Simulation summary

## copper (Cu), +3.6% shear, axes [001] and [110]
HSEsol results
density of electronic states g(E) within roughly 0.2 eV on either side of the Fermi level: 0.224 states/eV per atom
mean magnitude of the group velocity on the Fermi surface: 14.51 10⁵ m/s
strain energy: 2.384 meV per atom
τ: 2.163 GPa